Computed values

When Ga on Si's site next to interstitial Co in diamond cubic Si in Fd-3m (charge 0, spin 1, about C3v symmetry, nucleus: Si with 4 Si at 2.34 to 2.39 Å and 1 Co at 2.45 Å, 2.45 Å from the atom with the most spin, mean of 3 alike) is calculated with HSE06 (remark: the isotropic part lacks core polarization), the smallest-magnitude principal value of the ²⁹Si hyperfine tensor is -4.68 MHz, the ²⁹Si A-tensor principal component of second-largest magnitude is -6.41 MHz and the ²⁹Si A-tensor eigenvalue of greatest magnitude is -7.20 MHz.
When MoCl5 adsorbed on fluorinated anatase TiO2(101), with 5.2 terminal F and 5.2 bridging F per nm² (coverage 0.86 per nm², intact) is calculated with r²SCAN+rVV10 (remark: the gap nearly closes, so it's sensitive to the cell and method), the deformation energy of the surface is 0.21 eV, the adsorbate strain energy (distortion/interaction analysis) is 0.32 eV, the interaction term of the adsorption energy, with adsorbate and surface in their deformed geometries is -1.13 eV, the change in nonlocal dispersion energy on adsorption is -0.43 eV, the adsorption ΔZPE is 0.02 eV and the top harmonic vibrational wavenumber of the adsorbate is 426 cm-1.
We ran rev-vdW-DF2 on r²SCAN+rVV10 geometries on the reaction Zn-O + H2O → Zn-OH + H-O of one molecule with one Zn-O bond in amorphous ZnSnO3 (mean over 3 typical bonds) (remark: barely checked against measurements; a learned potential made the glass; probably about 0.2 eV too low, to judge by coupled cluster on molecules; the search is unsure in glasses with a metal; a higher saddle may lie on the way; at some sites the energy may include a settling of the glass; at some sites the H passes by way of another atom) and found that its ΔE‡ (relative to the separated gas molecule and glass) is 1.55 eV.
When As on Ga's site next to a vacancy of Ga in zinc-blende GaAs in F-43m (net spin 0 μB at charge -1 and 1 μB at charge -2) is calculated with r²SCAN, the ΔQ (-1/-2) is 2.09 amu^½ Å and the largest atom displacement on changing charge state, -1/-2 is 0.10 Å.
We ran PBE0-D3(BJ) on r²SCAN+rVV10 geometries on the reaction Sr-O + HF → Sr-F + H-O of one molecule with one Sr-O bond in SrTiO$_{3}$ with an amorphous structure (at one 2.66 Å bond picked as typical, with the attacked Sr bonded to 6 O, and the leaving O to 1 Ti and 3 Sr at angles of 96°, 98° and 107° to the bond) (remark: the same calculation in r2SCAN+rVV10 missed its lab check on reaction energies; a learned potential made the glass; other bonds change too; the search is unsure in glasses with a metal; the molecule falls apart with no barrier) and found that its ΔE$_{r}$ with respect to the isolated gas molecule and the empty glass host (exothermic if < 0) is -0.90 eV.
We ran binary-encounter-Bethe (BEB) theory on G0W0 levels//ωB97X-D3(BJ) on gaseous SiMe3(NH2) (name: aminotrimethylsilane) (remark: this method missed its lab check) and found that its maximum of the total ionization cross section σ$_{ion}$(E) for electron collisions is 16.0 Å².
We ran PBEsol on Ni migration by the vacancy mechanism in rock-salt ZrN in Fm-3m (path: the lowest for long-range travel, on Zr's site, paired with a vacancy of Zr) (remark: a rival form or path lies close; not checked against measurements) and found that its minimum eigenvalue of ΔP$_{ij}$ = P$_{ij}$(saddle) − ⟨P$_{ij}$(ground state)⟩, averaged over orientations, P being the elastic dipole tensor (positive for expansion) is 1.8 eV, its second-largest eigenvalue of the migration dipole tensor P$_{sad}$ − ⟨P$_{gs}$⟩, ground state averaged over its orientations, positive sign for dilation is 5.8 eV and its ΔP$_{max}$, largest principal elastic dipole of the transition state after subtracting the orientation-averaged ground-state dipole (positive for dilatation of the crystal) is 17.6 eV.
When an O atom (bonded to 3 In and 1 Ga; 2.79 Å from the defect) at an O vacancy holding two H (charge +2; as one H on metal and a hydroxyl; the missing O was bonded to 2 In and 1 Ga; nearest metals In at 2.0 Å, In at 2.1 Å, Ga at 2.8 Å, Ga at 3.0 Å and Ga at 3.4 Å) in amorphous In-Ga-Zn oxide (In:Ga:Zn = 3:2:1) is calculated with r²SCAN (remark: such values missed their lab check; a learned potential made the glass), the nuclear quadrupole coupling constant C_Q of ¹⁷O is -1.53 MHz and the quadrupolar asymmetry parameter η$_{Q}$ is 0.39.
When one Ne atom in Sc$_{2}$O$_{3}$ with an amorphous structure (at one cell's lowest site, centred 1.94 Å from the nearest atom of the undisturbed glass, closest contact Ne to O 2.42 Å) is calculated with r²SCAN on r²SCAN+rVV10 geometries (remark: not checked against measurements; a learned potential made the glass; bonds of the glass change), the energy of solution from the gas phase (negative if energetically favourable) is 0.91 eV.
When the gas-phase dissociative electron attachment e⁻ + Ti(tBu)(OMe)3 → Ti(tBu)(OMe)2⁻ (rearranged) + OCH3 is calculated with PBE0-D3(BJ)//ωB97X-D3(BJ) (remark: not checked against measurements; a ground state's spin is unsure), the thermodynamic threshold (T = 0 K) is 3.99 eV.
We ran PBEsol ΔSCF on HSE06 geometries on an O atom (bonded to 3 Al at 1.78 to 2.06 Å; 2.2 Å from the defect's centre; 5.4 Å into the amorphous Al2O3 from the other interface) at interstitial H (charge +1; 4.2 Å into the amorphous Al2O3 from the interface) in a stack of non-crystalline Al$_{2}$O$_{3}$ on (001)-oriented In$_{2}$O$_{3}$ in the bixbyite structure (remark: atoms' shifts narrowly missed their lab check; one small model of the interface; includes a wider rearrangement of the stack) and found that its XPS binding-energy shift of O 1s from the same atom's defect-free value is 0.73 eV, its initial-state O 1s binding energy shift relative to the same atom in the defect-free structure is 0.85 eV and its ΔE$_{B}$^final(O 1s), screening term only, vs. the same atom without the defect is -0.12 eV.
When a surface Ga atom (bonded to 5 O, and to O of the adsorbate; 1.7 Å below the adsorbate-free surface's top heavy atom) beside the adsorbed product of the step O-ZnEt* + H2O → O-Zn(OH)* + C2H6 (earlier: ZnEt2 binds at O-H and loses Et as C2H6) on OH-terminated β-Ga$_{2}$O$_{3}$(010) with 5.8 terminal and 5.8 bridging hydroxyls per nm² (coverage 0.73 per nm²) is calculated with r²SCAN+rVV10 (remark: the product may have lower forms), the shortest Ga–O bond length is 1.92 Å, the d$_{max}$(Ga–O) is 2.09 Å and the Ga–O(ads) bond length is 2.05 Å.
We ran HSE06 on Ge on Al's site in InAlP2 in P-4m2 (with the pure elements as reservoirs) (remark: not checked against measurements) and found that its defect formation energy with E$_{F}$ halfway between the VBM and CBM is 1.71 eV, its stable charge state q at midgap E$_{F}$ is 1 e, its defect formation energy at the valence band maximum (q = +1) is 0.58 eV, its defect formation energy at the valence band maximum (q = 0) is 2.50 eV and its defect formation energy at the valence band maximum (q = -1) is 4.59 eV.
We ran RPBE//rev-vdW-DF2 on the reaction Ru(C6H6)(chd)* → Ru(cyclo[CH2CHCHCHCHCH])(C6H6)* + H* on Al-terminated RuAl(100) precovered with 14.9 Al per nm² (1.61 nm² cell, chd: 1,3-cyclohexadiene) (remark: the barrier may be too high, as the path starts above the reactants' lowest state; the layer is metastable; the barrier may be too low, as DFT didn't follow the whole path) and found that its transition-state energy referenced to the vapour-phase reactant is 1.14 eV and its TS energy shift, covered minus clean surface, gas-referenced is -0.20 eV.
We ran ωB97M-V//ωB97X-D3(BJ) on the gas-phase abstraction AlCl3 + GeH3 → AlCl2 + GeH3Cl and found that its quantum tunnelling correction factor at 100 °C from the Eckart model for the highest transition state is 1.1, its quantum tunnelling correction factor at 200 °C from the Eckart model for the highest transition state is 1.1, its quantum tunnelling correction factor at 300 °C from the Eckart model for the highest transition state is 1 and its quantum tunnelling correction factor at 400 °C from the Eckart model for the highest transition state is 1.
We ran r²SCAN on a Ga atom (with a share of the trapped electrons; neighbours O at 1.92, 1.94 and 1.97 Å; nearest metal Ga at 2.48 Å; 1.56 Å from the defect) at an O vacancy with one H 2.9 Å away (charge -1; as H on metal; the missing O was bonded to 3 Ga; the metals nearest to the vacant site are Ga at 1.6 Å, Ga at 1.6 Å, Ga at 2.1 Å, Ga at 3.4 Å and Ga at 3.4 Å) in a-Ga-Zn-O (cation ratio Ga:Zn = 5:1) (remark: not checked against measurements; a learned potential made the glass; metals trap two of the electrons; without the cell's charged background, about 0.2 eV higher per unit of positive charge; with the core hole its sign may differ) and found that its initial-state Ga 1s binding energy relative to the average for gallium in the defect-free film is -0.12 eV and its initial-state ΔBE(Ga 1s) vs. the same atom without the defect is -0.13 eV.